{"compound": "CuKPdS₅", "space_group": "P2₁/m", "method": "r²SCAN", "computed minimum direct band gap [eV]": 1.35}
{"compound": "PSe", "space_group": "C2/m", "method": "r2SCAN+rVV10", "3p orbital population per P atom (occupied states)": 3.1, "4p orbital population per Se atom (occupied states)": 4.2, "band center ε_4p − E_VBM of occupied Se states [eV]": -3.30}
{"compound": "Hf3Ti2Zn3", "space_group": "Immm", "method": "r²SCAN", "DOS at the Fermi level (SOC included) [per eV per atom]": 0.51, "cohesive energy including spin-orbit coupling [eV atom⁻¹]": 4.15}
{"compound": "AgNiF2", "space_group": "R-3m", "method": "r2SCAN+U+rVV10", "net magnetic moment μ [μB per atom]": 0.50}
{"compound": "Cu₃RbS₂", "space_group": "C2/m", "method": "r²SCAN", "stiffness coefficient c11 [GPa]": 107, "stiffness coefficient c12 [GPa]": 27.0, "stiffness coefficient c13 [GPa]": 28.7, "stiffness coefficient c22 [GPa]": 97.4, "stiffness coefficient c23 [GPa]": 29.0, "stiffness coefficient c33 [GPa]": 72.1}
{"compound": "KS₈V₅", "space_group": "Cm", "method": "r²SCAN", "me* [m_0]": 2.10}
{"compound": "BaCuSbTe₃", "space_group": "P2₁/m", "method": "r2SCAN+rVV10", "conduction-band density-of-states effective mass [m_0]": 0.40, "CB effective density of states at 300 K [cm^-3]": 6.2e+18, "energy of the next conduction band above the lowest one [eV]": 0.24, "valence-band hole effective mass [m_0]": 0.90, "hole density-of-states effective mass [m_0]": 3.3, "NV (300 K) [cm^-3]": 1.5e+20}
{"compound": "HfPd₂Te₃", "space_group": "P2₁/m", "method": "r2SCAN+rVV10", "DOS at the Fermi level (SOC included) [per eV per atom]": 0.62}
{"compound": "CaO₁₀P₂V₂", "space_group": "Fdd2", "method": "HSE", "computed Eg [eV]": 3.28}
{"compound": "Ba₂CoO₆Te", "space_group": "C2/m", "method": "r2SCAN+U", "Te–O nearest-neighbor distance [Å]": 1.93, "Co–O nearest-neighbor distance [Å]": 2.04, "Ba–O nearest-neighbor distance [Å]": 2.85}
{"compound": "Li₄NpSc₃Te₈", "space_group": "R-3m", "method": "r2SCAN+rVV10", "depth of the other spin channel's band edge below the valence band maximum [eV]": 0.64, "onset of opposite-spin states above the bottom of the conduction band [eV]": 0.11}
{"compound": "O₆RuSrZr", "space_group": "P-31c", "method": "r²SCAN", "absolute value of eQV_zz/h at the zirconium nucleus [MHz]": 19.7, "maximum zirconium nuclear quadrupole resonance (NQR) frequency [MHz]": 5.90, "electric field gradient Vzz at Ru [×10²¹ V/m²]": -3.22, "(Vxx − Vyy)/Vzz at the Ru site": 0.00, "absolute value of eQV_zz/h at the ruthenium nucleus [MHz]": 35.8, "maximum ruthenium nuclear quadrupole resonance (NQR) frequency [MHz]": 10.7}